When MoPdO4 (Cmmm) (gap: HSE06, wavelength: 365, period: 100, width: 30, height: 150) is calculated with Meep, on r2SCAN+U, the wire-grid extinction ratio at 365 nm is 19.7 dB and the wire-grid transmittance at 365 nm is 67 %.